{"formula": "TaFeCo4", "sg": "F-43m", "case": "on the lattice of HfFeCo4", "xc": "HISS", "magnetic moment [μB/atom]": 1.55}
{"formula": "La2Rh4FeBi3", "sg": "P-4m2, tetragonal", "xc": "HISS", "remark": "not the ground state", "magnetic moment [μB/atom]": 0.43}
{"formula": "Mn2CoS2O4", "sg": "Cm, monoclinic", "case": "uniaxial [010] strain of +0.8%", "xc": "rev-vdW-DF2", "magnetic moment [μB/atom]": 0.57}
{"formula": "FeCo2Ga", "sg": "Fm-3m, cubic", "case": "under biaxial strain of -0.8% in the (001) plane", "xc": "mBEEF", "magnetic moment [μB/atom]": 1.26, "experiment": "unstrained FeCo2Ga (Fm-3m): saturation moment per atom = 1.3 μB (low temperature compared to Tc, SQUID magnetometry)"}
{"formula": "CoCu11", "sg": "C2/m, monoclinic", "case": "under biaxial strain of +3% in the (010) plane", "xc": "r2SCAN meta-GGA", "magnetic moment [μB/atom]": 0.16}
{"formula": "Hf5TaVC3", "sg": "P3m1", "xc": "WC", "magnetic moment [μB/atom]": 0.12}
{"formula": "CoPd7", "sg": "Fm-3m", "case": "on the lattice of CoFe7", "xc": "DFT-LDA", "magnetic moment [μB/atom]": 0.43}
{"formula": "Ba2OsP2", "sg": "I4/mmm, tetragonal", "case": "at a pressure of 4 GPa", "xc": "DFT (PBEsol)", "magnetic moment [μB/atom]": 0.05}
{"formula": "CeSeF", "sg": "P6_3/mmc, hexagonal", "xc": "DFT (PBEsol)", "magnetic moment [μB/atom]": 0.33}
{"formula": "Fe2Ni9Sn", "sg": "P4/mmm, tetragonal", "xc": "HISS", "magnetic moment [μB/atom]": 1.17}
{"formula": "TiVPtS6", "sg": "Cm", "case": "-3% biaxial strain in the (010) plane, other dimensions held", "xc": "HSE06+D3(BJ)", "magnetic moment [μB/atom]": 0.11}
{"formula": "Nb3WFe2", "sg": "P4/mmm, tetragonal", "case": "spin-polarized, FM", "xc": "r2SCAN meta-GGA", "magnetic moment [μB/atom]": 0.42}
{"formula": "MnFe3B4", "sg": "C2/m", "xc": "r2SCAN meta-GGA", "magnetic moment [μB/atom]": 1.03}
{"formula": "FeCo4Ni", "sg": "P6/mmm", "xc": "HSE06 hybrid DFT", "magnetic moment [μB/atom]": 1.91}
{"formula": "FeS", "sg": "P6_3/mmc, hexagonal", "case": "same cell size and shape as VS", "xc": "DFT-LDA", "magnetic moment [μB/atom]": 0.87}
{"formula": "MgMnSe2", "sg": "P-4m2, tetragonal", "case": "at a pressure of 1.5 GPa", "xc": "DFT-LDA", "magnetic moment [μB/atom]": 1.25}
{"formula": "MnPd", "sg": "P4/mmm, tetragonal", "case": "under biaxial strain of +2% in the (001) plane", "xc": "DFT-LDA", "remark": "not the ground state", "magnetic moment [μB/atom]": 2.11}
{"formula": "NaMnVF6", "sg": "P312, trigonal", "xc": "DFT (PBEsol)", "magnetic moment [μB/atom]": 0.78}
{"formula": "C8H32B6CrO2", "sg": "P21/c", "case": "at 1.5 GPa", "xc": "TASK", "remark": "not the ground state; doubtful: the cells may be in different spin or electronic states, so their differences needn't come from the stated change", "magnetic moment [μB/atom]": 0.08}
{"formula": "FePd7", "sg": "Fm-3m, cubic", "xc": "DFT-LDA", "magnetic moment [μB/atom]": 0.62}
{"formula": "Ta4ReS10", "sg": "Cm, monoclinic", "case": "same cell size and shape as Ta4ReSe10", "xc": "rVV10", "magnetic moment [μB/atom]": 0.05}
{"formula": "Ba2ScFeO6", "sg": "P4/mmm, tetragonal", "case": "P4/mmm atomic arrangement with 67% mixed pairs", "xc": "HSE06 hybrid DFT", "magnetic moment [μB/atom]": 0.30}
{"formula": "FeSeO4", "sg": "Cmcm", "xc": "HISS", "remark": "not the ground state; doubtful: it relaxed to a cell whose proportions differ from the given one's by over 8%", "magnetic moment [μB/atom]": 0.67}
{"formula": "ZrV3S5Te3", "sg": "P3m1, trigonal", "xc": "HSE06+D3(BJ)", "magnetic moment [μB/atom]": 0.27}
{"formula": "Ni2MnFe", "sg": "P4/mmm, tetragonal", "xc": "r2SCAN meta-GGA", "magnetic moment [μB/atom]": 1.88}
{"formula": "Fe2Pd3Pt2Ni", "sg": "Amm2", "case": "on the lattice of Fe2Co3Pt2Ni", "xc": "r2SCAN meta-GGA", "magnetic moment [μB/atom]": 1.01}
{"formula": "MnFePtCo", "sg": "Imm2, orthorhombic", "xc": "HSE12s", "remark": "doubtful: it relaxed to a cell whose proportions differ from the given one's by over 8%", "magnetic moment [μB/atom]": 0.00}
{"formula": "Hf3VCo4", "sg": "P4/mmm, tetragonal", "case": "under biaxial strain of -1% in the (001) plane", "xc": "HISS", "magnetic moment [μB/atom]": 0.63}
{"formula": "Pd7Ni3", "sg": "C2/m", "xc": "DFT (PBEsol)", "magnetic moment [μB/atom]": 0.45}
{"formula": "GdOH", "sg": "R-3m, rhombohedral", "case": "under biaxial strain of +3% in the (0001) plane", "xc": "HSE06 hybrid DFT", "magnetic moment [μB/atom]": 2.33}
{"formula": "CrPd3", "sg": "I4/mmm, tetragonal", "xc": "PBEsol+SOC", "magnetic moment [μB/atom]": 0.67}
{"formula": "CaNiAl3O7", "sg": "Cmme", "xc": "r2SCAN meta-GGA", "magnetic moment [μB/atom]": 0.00}